DFT results

the reaction N2H4* → 2 NH2* on Ru(0001) precovered with 1.3 (Cp) per nm², 1.59 nm² cell by harmonic transition-state theory on optB88-vdW//rev-vdW-DF2 (remark: the same calculation in rev-vdW-DF2 missed its lab check on clean surfaces' barriers; any barrier to entering the layer is left out) → log10(reaction probability per collision from the gas) at 300 °C, site blocking by the layer ignored 0.0
dissociation of adsorbed SiCl₂ into adsorbed SiCl and Cl on CO-precovered Rh(111) (7.9 CO per nm²), 1.01 nm² cell by harmonic transition-state theory on optB88-vdW//rev-vdW-DF2 (remark: the same calculation in rev-vdW-DF2 missed its lab check on clean surfaces' barriers; any barrier to entering the layer is left out) → log10(reaction probability per collision from the gas) at 300 °C, site blocking by the layer ignored 0.0
surface reaction HCOOH_ads → HCOO_ads + H_ads on Mo(110) with 10.7 × 10¹⁴ cm⁻² of preadsorbed F, 1.12 nm² cell by harmonic transition-state theory on rev-vdW-DF2 (remark: this method missed its lab check on clean surfaces' barriers; the layer has a lower arrangement that the search missed; the barrier may be too high, as the path starts above the reactants' lowest state; any barrier to entering the layer is left out) → log10(reaction probability per collision from the gas) at 300 °C, site blocking by the layer ignored 0.0
the reaction Ni(CO)4* → Ni(CO)3* + CO* on Ni/Si-terminated NiSi(111) precovered with 2.6 H per nm², 1.16 nm² cell by harmonic transition-state theory on optB88-vdW//rev-vdW-DF2 (remark: the same calculation in rev-vdW-DF2 missed its lab check on clean surfaces' barriers; only an estimate, as no saddle converged; may be too fast, as any rise to the separated fragments isn't counted) → log10(reaction probability per collision from the gas) at 300 °C, site blocking by the layer ignored 0.0